Calculated properties

r2SCAN+rVV10 run on ZnIrBa3 (P2_1/m, No. 11) finished: reflectivity at 450 nm = 46 %, reflectivity at 550 nm = 44 %, reflectivity at 633 nm = 42 %, reflectivity at 650 nm = 42 %
DFT (r2SCAN) run on CuAu-ordered CuInS2 (P-4m2) finished: first-order pressure coefficient of the electronic gap = 43.8 meV/GPa, theoretical ∂E_g/∂(ln V) = -3.25 eV, theoretical derivative of the smallest direct gap with respect to ln V = -3.25 eV, incompressibility K = 74.3 GPa; vs experiment: CuInS2 (chalcopyrite, I-42d): bulk modulus = 71.1 GPa
DFT (r2SCAN) run on AuPt2IrBa6 (R3, No. 146) finished: avg. Bader vol. (Ba) = 35.6 Å^3, avg. Bader vol. (Ir) = 44.5 Å^3, avg. Bader vol. (Pt) = 44.5 Å^3, avg. Bader vol. (Au) = 47.8 Å^3
r2SCAN+rVV10 run on Au3Sn2Sb2 (C2/m) finished: mean Bader effective charge Q_B of Au = -0.70 e, mean Bader effective charge Q_B of Sn = 0.74 e, mean Bader effective charge Q_B of Sb = 0.31 e
DFT (r2SCAN) run on InNi4La (Cmmm, No. 65) finished: PDOS(E_F) of lanthanum 5d orbitals per eV per atom of La = 0.42, PDOS(E_F) of lanthanum 4f orbitals per eV per atom of La = 0.038, PDOS(E_F) of nickel 3d orbitals per eV per atom of Ni = 0.50, PDOS(E_F) of indium 5s orbitals per eV per atom of In = 0.028, PDOS(E_F) of indium 5p orbitals per eV per atom of In = 0.26
r2SCAN+rVV10 run on BiRbFr2Cl6 (P2_1/c, No. 14) finished: formation energy = -1.92 eV per atom
r2SCAN+U run on CoCaSrF6 (P-31c, No. 163) finished: VBM offset between the two spin channels = 0.89 eV, spin splitting between the conduction band edges = 0.64 eV
r2SCAN+rVV10 run on BiPtSr (I4_1md, No. 109) finished: D(E_F) = 0.35 per eV per atom